Formula, Symmetry, Method, Result
NbPd, "P4/nmm, tetragonal", DFT-HSE06, B0 204 GPa
V2CAs2, "C2/m, monoclinic", PBEsol+DMFT, maximum dynamically screened moment of a d shell in the paramagnetic state 0.163 Bohr magnetons; largest instantaneous d-electron local moment 1.796 Bohr magnetons; quasiparticle mass enhancement 1.160